Computed values

| Crystal | Symmetry | Theory | Bulk modulus [GPa] |
|---|---|---|---|
| Ni₃TeO₆ | Ia3̄, no. 206 | r2SCAN meta-GGA | 167 |
| Y₅Ru₂Sb | I4/mcm, no. 140 | r2SCAN meta-GGA | 65 |